Simulation summary

We ran DFT-PBEsol on wz-ZnO with a cation-site Be concentration of 25% (stress-free, Zn36Be12O48 SQS supercell, one configuration) (remark: not checked against measurements) and found that its static dielectric constant in the c-plane, strain-clamped is 9.24 and its c-axis static dielectric constant, strain-clamped is 10.41.
We ran DFT-r2SCAN on an O atom (neighbours Zn at 1.94 Å (which has 4 O), Zn at 1.98 Å (4 O), Zn at 2.08 Å (4 O), In at 2.13 Å (3 O); 4.25 Å from the defect) at an O vacancy holding one H (charge 0; as H on metal; the missing O was bonded to 2 In and 2 Zn; nearest metals Zn at 2.0 Å, In at 2.1 Å, In at 2.4 Å, Zn at 3.0 Å and Zn at 3.1 Å) in amorphous In-Zn mixed oxide with a molar In-to-Zn ratio of 1:3 (remark: not checked against measurements; a learned potential made the glass; this form is never the stable one in HSE06) and found that its oxygen-17 isotropic hyperfine coupling (HFC) is -37.9 MHz, its oxygen-17 principal hyperfine parameter A of smallest magnitude is -25.6 MHz, its intermediate-magnitude principal component of the oxygen-17 hyperfine interaction is -25.9 MHz and its largest-magnitude principal value of the ¹⁷O hyperfine tensor is -62.3 MHz.
When SiCl2I2* → SiClI2* + Cl* on the Si-terminated tetragonal WSi2(112) surface is calculated with RPBE//rev-vdW-DF2 (remark: an adsorbate has partly split; further bonds break past the saddle), the energy barrier for the surface reaction from the adsorbed initial state is 0.84 eV.
We ran HSE06 ΔSCF on r2SCAN geometries on the (F_O + v_O) complex in ZnO (zinc oxide) (charge +1, atom: F with 4 Zn at 2.14 to 2.32 Å, part of the defect) (remark: such values missed their lab check, which had only other elements) and found that its F 1s BE shift referenced to the fluorine-on-oxygen defect with charge +1 is -0.21 eV.
We ran DFT-PBEsol on B randomly substituted for C in WC (tungsten carbide) [P-6m2] (24% of C sites, equivalent to 11.8 per 100 total lattice sites) and found that its typical B–B NN distance is 2.87 Å, its typical shortest B–C distance for each B atom is 2.86 Å, its typical shortest B–W distance for each B atom is 2.21 Å, its typical C–C NN distance is 2.85 Å, its typical shortest C–W distance for each C atom is 2.19 Å and its typical W–W NN distance is 2.84 Å.
We ran rev-vdW-DF2 on CH2C* dissociation to CHC* and H* on C54-phase TiSi2(131) with mixed Si/Ti termination (indexed with a < b < c) (remark: this method missed its lab check) and found that its energy barrier for the surface reaction from the adsorbed initial state is 1.07 eV.
When the 30-degree Shockley partial in C [Fd-3m] (Burgers vector 1/6⟨112⟩, line along ⟨110⟩, glide plane (111), core structure: shuffle set, without the glide set's core column, dipole array with cores 12 Å apart) is calculated with DFT-r2SCAN (remark: not checked against measurements), the most acute bond angle at the dislocation core is 102 °, the θ_max at the core is 120 °, the lower bound of the signed atomic volume change (Voronoi, vs. bulk) at the core is -5.2 % and the max. ΔV/V_bulk of the atomic Voronoi cells at the core is 32.8 %.
When an O atom (bonded to 1 In, 1 Ga and 1 Zn at 1.81 to 2.04 Å) in melt-quenched amorphous InGaZnO4 (quench rate 3 K/ps) (non-defective cell, melt-quench realization 2) is calculated with LAK on r2SCAN geometries (remark: such values missed their lab check; a learned potential made the glass), the ¹⁷O quadrupolar coupling constant C_Q is 5.58 MHz.
We ran DFT-PBEsol on wurtzite-type Al0.75Sc0.25N substituted with beryllium on 18.8% of the cation sites and compensating nitrogen vacancies on 6.25% of the nitrogen sites (zero stress, one Al27Sc12Be9N45 special quasirandom structure (SQS), single-domain) (remark: not checked against measurements) and found that its elastic stiffness C11 is 249 GPa, its elastic stiffness C12 is 129 GPa, its elastic stiffness C13 is 117 GPa, its elastic stiffness C33 is 157 GPa and its elastic stiffness C44 is 95 GPa.
When the reaction Ru(tmm)(CO)3* → Ru(tmm)(CO)2* + CO* on Ru(0001) precovered with 7.5 H per nm² (1.59 nm² cell, tmm: trimethylenemethane) is calculated with r2SCAN+rVV10//rev-vdW-DF2 (remark: the same calculation in rev-vdW-DF2 missed its lab check on clean surfaces' barriers; no saddle, as the path falls straight to the products), the barrier along the proposed path, relative to the gas-phase reactant is -3.63 eV.
We ran rev-vdW-DF2 on MoOCl3* → MoOCl2* + Cl* on the Mo/Si-terminated (110) surface of tetragonal MoSi2 (remark: this method missed its lab check) and found that its energy barrier for the surface reaction from the adsorbed initial state is 0.38 eV and its TS energy vs. gas-phase reactant is -4.25 eV.
When Al on Si's site next to interstitial C in diamond cubic Si [Fd-3m] (charge 0, spin 1/2, about C2v symmetry, nucleus: Si with 4 Si at 2.34 to 2.36 Å, 5.26 Å from the atom with the most spin, mean of 4 alike) is calculated with PBEsol on HSE06 geometries (remark: the isotropic part lacks core polarization), the Si-29 contact hyperfine constant is -12.1 MHz and the ²⁹Si dipolar hyperfine coupling T (A∥ = a_iso + 2T) is -1.37 MHz.